Computed values

Formula	Space group	Case	Theory	Remark	Result
La2Ru2Ga3	P-1	-	r2SCAN	+0.37 eV on another face	r2SCAN Ead(CH3) 0.13 eV
PtTe2 (0001)	P-3m1	slab: large	r2SCAN	-	r2SCAN Ead(CH3) 1.68 eV
rutile RuO2 (110)	-	-	r2SCAN	-	r2SCAN Ead(CH3) 0.06 eV; ΔE(H*) − ΔE(CH3*) computed with r2SCAN -1.09 eV